## 4H-SiC [P63mc], Si on C's site next to vanadium (V, which isn't a vacancy) on Si's site, 4H polytype, charge +2, spin 1/2, on the hexagonal site of C and the hexagonal site of Si, about Cs symmetry, nucleus: C with 4 Si at 1.86 to 1.89 Å, 4.03 Å from the atom with the most spin
HSE06 results
¹³C hyperfine tensor eigenvalue with the smallest absolute value: 4.04 MHz
principal ¹³C hyperfine coupling constant of intermediate magnitude: 4.17 MHz
largest-magnitude principal value of the ¹³C hyperfine tensor: 6.83 MHz
core contribution to A_iso(¹³C): -0.71 MHz

## Ti2CN [I4_1/amd, tetragonal], substitutional Y impurity at the Ti site (Y_Ti), ordered alloy
r²SCAN results
QTAIM atomic charge q(Y): 1.77 e
Y site moment, m(Y): 0 μB
relaxation volume ΔV_rel: 10.3 Å³
d_min(Y-N): 2.24 angstrom
d_min(Y-C): 2.26 angstrom

## Be+Si co-substituted GaN in the zinc blende structure (cation site fractions: Be 12.5%, Si 12.5%), 0 GPa, Ga36Be6Si6N48 quasirandom supercell, single configuration
r²SCAN results
remark: not checked against measurements
a: 4.394 angstrom

## non-crystalline In–Ga–Zn oxide with [In]:[Ga]:[Zn] = 2:3:1, Ga atom (bonded to 4 O; to 5 O without the defect; 2.45 Å from the defect) at an O vacancy holding one H (charge -1; as H on metal; the missing O was bonded to 2 In and 2 Ga; nearest metals Ga at 1.8 Å, In at 2.4 Å, Ga at 2.5 Å, In at 3.1 Å and In at 3.3 Å)
HSE06 on r2SCAN geometries results
remark: such values missed their lab check; a learned potential made the glass; it may ionize in a larger cell; metals trap two of the electrons, and in HSE06 such forms are almost never as stable as charge +1
⁷¹Ga C_Q: -10.9 MHz